Computed values

The (111) facet of δ′-LiAl$_{3}$ (Pm$\bar{3}$m) (slab thickness = 6.9 Å) was studied in GGA-PBEsol (remark: doubtful), where its near-Fermi-level density of states (DOS, window half-width ≈ 0.2 eV) equals 0.550 states/eV per atom.
The (11$\bar{2}$0) facet of Ti$_{3}$AlN$_{4}$ (P3m1) (slab thickness = 4.8 Å) was studied in PET-OMAD-S (machine-learned potential), where its surface energy γ equals 1.80 J/m².
The (100) facet of GeSiO$_{4}$ (P2$_{1}$) (slab thickness = 4.4 Å) was studied in LAK (remark: doubtful: it includes the strain energy of another functional's geometry), where its surface energy γ equals 0.60 J/m².
Within revPBE, neutral interstitial zirconium (Zr$_\text{i}$) in HfZr$_{3}$Au$_{6}$In$_{6}$ (Fmm2) (32 atoms per supercell) is found to have a near-Fermi-level density of states (DOS, window half-width ≈ 0.4 eV) of 0.577 states/eV per atom.
WTiSe2Te2 (P-6m2) was studied in DFT-LDA, where its near-Fermi-level density of states (DOS, window half-width ≈ 0.4 eV) equals 0.503 states/eV per atom.
The (11$\bar{2}$0) facet of MnZnTe$_{2}$ (R3m) (slab thickness = 6.5 Å) was studied in GGA-PBEsol (remark: not the ground state), where its surface energy γ equals 0.37 J/m².
Within GGA-PBEsol, YScNb2O8 (P2) is found to have a density of 5.352 g cm⁻³, a mean nearest-neighbour distance of 1.951 Å, a length of lattice vector a of 5.006 Å, a c of 5.152 Å, an angle β between the conventional lattice vectors a and c of 95.17 degrees and an avg. distance from Nb to its 6 NNs of 2.013 Å.
Within DFT-LDA, MgCd$_{2}$Zn$_{3}$Se$_{6}$ (P31m) is found to have an E$_{form}$ of -0.69 eV atom⁻¹.
Within DFT-LDA, a neutral titanium vacancy defect (Vac$_\text{Ti}$) in TiNbO$_{4}$ (P$\bar{4}$2$_{1}$m) (24 atoms per supercell) is found to have a near-Fermi-level density of states (DOS, window half-width ≈ 0.4 eV) of 0.000 states/eV per atom.
Mg$_{4}$SnGeSi$_{2}$N$_{8}$ (P1) was studied in rVV10 (remark: doubtful: it includes the strain energy of another functional's geometry), where its Mg$_{2}$GeSiN$_{4}$–Mg$_{2}$SnSiN$_{4}$ mixing energy (Pc endmembers as reference) equals 1.065 meV/atom.
The (010) facet of Ga$_{3}$AlN$_{3}$P (Cm) (slab thickness = 5.0 Å) was studied in rev-vdW-DF2, where its electron affinity (EA) equals 4.26 eV.
InSn (P6$_{3}$/mmc) was studied in revPBE (remark: doubtful), where its near-Fermi-level density of states (DOS, window half-width ≈ 0.2 eV) equals 0.583 states/eV per atom and its mean magnitude of the group velocity on the Fermi surface equals 10.32 10⁵ m/s.
Within r²SCAN, RbKNb2O6 (P4/mmm) is found to have an average volume per atom of 13.0 Å3/atom.
A copper-for-cobalt substitution (Cu$_\text{Co}$) (next to 4 Fe and 8 Ni) in MnFe$_{2}$Co$_{4}$Ni$_{5}$ (Pmmm) (25% Cu substitution) was studied in DFT-LDA, where its near-Fermi-level density of states (DOS, window half-width ≈ 0.4 eV) equals 1.167 states/eV per atom, its spin polarization near the Fermi level equals -13.62 %, its cell spin magnetic moment equals 13.79 Bohr magnetons and its largest atomic spin magnetic moment equals 2.647 Bohr magnetons.
AgCuO (P4$_{3}$22) was studied in GGA-PBEsol, where its average volume per atom equals 15.0 Å3/atom.
Within GGA-PBE, SnGe (P2$_{1}$/m) is found to have a length of lattice vector a of 7.628 Å, a length of lattice vector b of 4.398 Å and a c of 10.75 Å.
Within TPSS, a (100) film of HfO2 (about 7 Å thick) is found to have an electron affinity (EA) of 1.88 eV.
The (001) surface of ε-Ti2N (P42/mnm) (6.1 Å film) was studied in PET-OMat-S (machine-learned potential), where its surface energy γ equals 2.54 J/m².
Within GGA-PBEsol, the (11$\bar{2}$0) facet of CdZnTe$_{2}$ (R3m) (slab thickness = 9.0 Å) is found to have an E$_{vac}$ − E$_{VBM}$ of 5.33 eV.
A neutral magnesium vacancy defect (Vac$_\text{Mg}$) in MgZn$_{2}$O$_{3}$ (P6$_{3}$mc) (36 atoms per supercell) was studied in GGA-PBE, where its average outward displacement of the defect's nearest neighbors equals 0.263 Å and its maximum host-atom displacement Δr$_{max}$ equals 0.267 Å.
Within r2SCAN+D4, neutral lithium at an interstitial site (Li$_\text{i}$) in Cd$_{5}$S$_{2}$SeTe$_{2}$ (Cm) (30-atom simulation cell, with respect to the elemental phases) (remark: doubtful: it includes the strain energy of another functional's geometry) is found to have a formation enthalpy of -0.36 eV.
The (001) facet of FeB-type hafnium monosilicide (Pnma) (slab thickness = 7.9 Å) was studied in revPBE, where its near-Fermi-level density of states (DOS, window half-width ≈ 0.2 eV) equals 0.748 states/eV per atom.
Within PET-OMAD-S+D3(BJ) (machine-learned potential), Al7GaTe3Se3S2 (Pm) is found to have an incompressibility of 34 GPa.
Within DFT-LDA, a (101)-oriented slab of CuO (cupric oxide) (~8 Å thick, outermost O replaced by Se) is found to have a near-Fermi-level density of states (DOS, window half-width ≈ 0.2 eV) of 0.553 states/eV per atom and a largest atomic spin magnetic moment of 0.000 Bohr magnetons.
Within SevenNet-l3i5 (machine-learned potential), the (11$\bar{2}$0) facet of GaAlInP$_{3}$ (P3m1) (slab thickness = 4.0 Å) is found to have a surface energy γ of 0.56 J/m².
The (11$\bar{2}$0) facet of InAlN$_{2}$ (P3m1) (slab thickness = 10.0 Å) was studied in PBE0@PBE, where its calculated bandgap energy equals 2.63 eV. Experimentally, Al0.5In0.5N (alloy, wurtzite, P63mc) has an optical gap of 2.56 eV (film, sputtered on sapphire, degenerate n-type 10^20-10^21 cm-3, Burstein-Moss shifted).
The (010) facet of TiPdSi$_{2}$ (P2$_{1}$/m) (slab thickness = 3.5 Å) was studied in GGA-PBE, where its E$_{vac}$ − E$_{F}$ equals 4.32 eV.
A neutral magnesium vacancy defect (Vac$_\text{Mg}$) in half-Heusler LiMgBi (24 atoms per supercell) was studied in mBJ (remark: doubtful), where its cell spin magnetic moment equals 0.216 Bohr magnetons and its largest atomic spin magnetic moment equals 0.031 Bohr magnetons.
The (11$\bar{2}$0) facet of GeSi$_{2}$C$_{2}$Sn (P3m1) (slab thickness = 7.0 Å) was studied in GGA-PBE, where its electron affinity (EA) equals 4.23 eV.
Within PBE0@PBE, Sr2HfO4 (Pbam) is found to have a calculated E$_{g}$^dir of 5.836 eV.
Within GGA-PBE, the (11$\bar{2}$0) facet of RuIr (P$\bar{6}$m2) (slab thickness = 5.5 Å) is found to have a mean nearest-neighbour distance of 2.575 Å, a slab thickness between the outermost nuclei of 3.869 Å and a minimum atomic pair distance r$_{min}$ of 2.563 Å.
The (11$\bar{2}$0) facet of Hf$_{4}$C$_{3}$N (R$\bar{3}$m) (slab thickness = 8.2 Å) was studied in r²SCAN (remark: doubtful: it includes the strain energy of another functional's geometry), where its surface energy γ equals 3.69 J/m².